First-principles data

* HfV₃O₈ [Pm]: PW91 (remark: doubtful: it includes the strain energy of another functional's geometry) formation energy from the elements -2.69 eV/atom
* rhombohedral potassium niobium oxide [R3m], -0.8% biaxial strain in the (0001) plane: LDA E_strained − E_unstrained 1.724 meV per atom, direction-averaged in-plane stress σ_ip (positive for tension) -2.884 GPa
* Y₂Bi₂NCl [P3m1]: PBE+D3(BJ) average DOS within approximately ±0.4 eV of the Fermi level 0.560 states/eV per atom
* AlB₇N₈ [Imm2]: MACE-MPA-0+D3(BJ) (machine-learned potential) (remark: doubtful: it relaxed to a cell whose proportions differ from the given one's by over 8%) volume per atom 10.5 Å³ per atom
* nickel monoaluminide [P2₁3], on the lattice of NiSi: PBE theoretical electronic band gap 0.00 eV; vs measured: unstrained NiAl (CsCl structure, Pm-3m): band gap 0 eV (metallic, no gap)
* magnesium fluorozirconate [Fm-3m]: PBE volume per atom 16.3 Å³ per atom
* Na₄HgAs₂ [R-3m], on the lattice of Na4HgP2: PBEsol (remark: doubtful) average electronic part of the relative permittivity 6.958, zero-frequency electronic refractive index (directional average) 2.638
* SmCr2GaC [Cmcm]: PBE (remark: 4f levels left out) theoretical band gap on the k-point mesh, which may exceed the true gap (0 if below 0.1 eV) 0.00 eV
* TiGeO₄ [Pmmm], -2% uniaxial strain along [100]: GLLB-SC hole effective mass m_h* harmonically averaged over directions 2.508 m_0
* molybdenum(IV) telluride, freestanding sheet, +3% uniaxial strain along a shortest lattice vector: LDA theoretical electronic band gap 0.00 eV
* t-tellurium, +3.6% uniaxial strain along [0001]: r2SCAN frequency of the lowest Γ-point optical mode (negative values denote imaginary frequencies) 79.55 cm⁻¹
* ScSbSe2Te, sheet, +0.5% biaxial strain in its plane: PBE (remark: doubtful) conduction band minimum below the vacuum level 3.93 eV
* Ba₂PbTi₃O₉ [P4/mmm]: PBEsol theoretical electronic band gap 1.87 eV
* ordered HfGa₀.₅Al₀.₅ [Cmmm], +1% biaxial strain in the (010) plane: PBE longest Ga bond length in the first coordination shell 3.044 Å, strain component in the direction normal to (010) -1.111 %
* PbFCl-type zirconium oxide sulfide, +1.5% biaxial strain in the (001) plane: GW (G0W0 from PBE) theoretical minimum vertical band gap 1.761 eV
* MnZnSe₂ [P3m1]: PBE0 theoretical electronic band gap 2.36 eV